{"formula": "cubic Ni3Si", "sg": "Pm-3m", "case": "Al substitutional on Ni, 1-in-24 replacement", "xc": "r2SCAN+rVV10", "substitution energy [eV]": -0.26}
{"formula": "orthorhombic GePtU", "sg": "Imm2", "case": "(100) face, 4.3 Å thick layer", "xc": "DFT-PBEsol", "density of states within about 0.2 eV of the Fermi level [states/eV per atom]": 2.470, "spin polarisation near the Fermi level [%]": 55.92, "largest spin moment on one atom [μB]": 2.024}
{"formula": "hexagonal MnNiSn", "sg": "P63/mmc", "case": "(10-10) face, 11.2 Å thick layer", "xc": "PBEsol+DMFT", "largest lasting moment of a d shell in the paramagnet [μB]": 3.695, "largest instantaneous moment of a d shell [μB]": 3.813}
{"formula": "hexagonal Ga2S3", "sg": "P61", "case": "Bi substitutional on S (site 3 of 3), 1-in-18 replacement", "xc": "DFT-HSE06", "calculated widest gap near the Fermi level [eV]": 1.111, "calculated gap between filled and empty levels [eV]": 1.111, "net spin moment of the cell [μB]": 1, "largest spin moment on one atom [μB]": 0.312, "experiment": "undoped Ga2S3 (Cc): band gap = 2.8 eV"}
{"formula": "orthorhombic S4SnV", "sg": "Imma", "case": "(110) face, 9.8 Å thick layer", "xc": "PBEsol+DMFT", "largest lasting moment of a d shell in the paramagnet [μB]": 1.299, "largest instantaneous moment of a d shell [μB]": 2.051, "mass enhancement of the quasiparticles": 2.192}
{"formula": "orthorhombic S3Sc2", "sg": "Fddd", "case": "Pt substitutional on Sc (site 1 of 2), 1-in-16 replacement", "xc": "DFT (LDA)", "calculated gap between filled and empty levels [eV]": 0.000}
{"formula": "monoclinic Cd3Se3TeZn", "sg": "Cm", "xc": "r2SCAN+rVV10", "remark": "doubtful: it includes the strain energy of another functional's geometry", "formation energy [eV per atom]": -0.66}
{"formula": "Ba3Ni2O6", "sg": "I4/mmm", "xc": "DFT-HSE06", "remark": "doubtful: it includes the strain energy of another functional's geometry", "formation energy [eV per atom]": -1.90}
{"formula": "trigonal CN2NbZr2", "sg": "P-3m1", "xc": "PET-OMat-S (machine-learned potential)", "shear modulus (Hill average) [GPa]": 149.4, "Young's modulus (Hill average) [GPa]": 373.1, "elastic constant C11 [GPa]": 439.3, "elastic constant C12 [GPa]": 143.2, "elastic constant C13 [GPa]": 165.0, "elastic constant C33 [GPa]": 400.7}
{"formula": "orthorhombic AlBInSb3", "sg": "Imm2", "case": "neutral Sb on the Al site, 30 atoms/cell", "xc": "DFT-r2SCAN", "density of states within about 0.4 eV of the Fermi level [states/eV per atom]": 0.224}
{"formula": "tavorite-type FFeO4S", "sg": "C2/c", "case": "Sn substitutional on Fe, 1-in-4 replacement", "xc": "DFT-r2SCAN", "remark": "not the ground state", "net spin moment of the cell [μB]": 14, "largest spin moment on one atom [μB]": 3.994}
{"formula": "cubic Cl6Cs2FeLi", "sg": "Fm-3m", "case": "(110) face, 10.6 Å thick layer", "xc": "DFT-HSE06", "remark": "not the ground state", "magnetic moment [μB per atom]": 0.50}
{"formula": "tetragonal NO2SrTa", "sg": "P4mm", "case": "S substitutional on N, 1-in-6 replacement", "xc": "DFT-PBEsol", "substitution energy [eV]": 0.15}
{"formula": "orthorhombic SiTi", "sg": "Cmcm", "case": "(010) face, 18.6 Å thick layer", "xc": "PET-OMat-S (machine-learned potential)", "surface energy [J/m²]": 1.69}
{"formula": "triclinic Cu2ScZn10", "sg": "P-1", "case": "neutral B interstitial, pure-element reservoirs, 26-atom supercell", "xc": "DFT-PBEsol", "formation energy [eV]": 1.53}
{"formula": "tetragonal Ag2Br4Hg", "sg": "I-42m", "xc": "r2SCAN+SOC", "electron effective mass [electron masses]": 0.31}
{"formula": "cubic BiZr", "sg": "P213", "case": "(001) face, 5.8 Å thick layer", "xc": "DFT-HSE06", "calculated band gap [eV]": 0.00}
{"formula": "orthorhombic Mo2RhTa3", "sg": "Cmmm", "case": "(010) face, 20.1 Å thick layer", "xc": "PET-OMAD-S (machine-learned potential)", "surface energy [J/m²]": 3.30}
{"formula": "Sc2BiSbTe6", "sg": "Cm", "case": "sheet, 1 layer", "xc": "rev-vdW-DF2", "calculated band gap [eV]": 0.87}
{"formula": "trigonal Ga3NiSn2Y3", "sg": "P31m", "xc": "DFT-HSE06", "density of states within about 0.4 eV of the Fermi level [states/eV per atom]": 0.387}
{"formula": "monoclinic Mg7YZn5", "sg": "C2", "xc": "DFT-r2SCAN", "density of states within about 0.4 eV of the Fermi level [states/eV per atom]": 0.300}
{"formula": "tetragonal CuGe2MnSr", "sg": "I-4m2", "case": "(100) face, 4.2 Å thick layer", "xc": "DFT-HSE06", "magnetic moment [μB per atom]": 0.80}
{"formula": "tetragonal ordered Ba0.5Ca0.5Au", "sg": "P4/mmm", "case": "(110) face, 8.0 Å thick layer", "xc": "DFT-PBEsol", "density of states within about 0.2 eV of the Fermi level [states/eV per atom]": 0.689}
{"formula": "ScOCl", "sg": "Pmmn", "case": "sheet, 2 layers", "xc": "HSE06+D3", "electron effective mass [electron masses]": 1.21}